First-principles data

formula; symmetry; case; theory; calculated smallest direct gap [eV]
Ba3Sc4O9; R-3; +4.5% biaxial strain in the (11-20) plane, other dimensions held; PBEsol; 3.377